At the DD-PBE0 on HSE06 geometries level, Sb on N's site in wurtzite GaN (space group P63mc) (charge +1, spin 1/2, about C1 symmetry, nucleus: Ga with 3 N at 1.89 to 1.91 Å and 1 Sb at 2.48 Å, 2.48 Å from the atom with the most spin) (remark: the isotropic part lacks core polarization) shows a ⁶⁹Ga isotropic hyperfine coupling of -59.0 MHz and a b(⁶⁹Ga) (axial hf term, A∥ = a + 2b) of 43.1 MHz.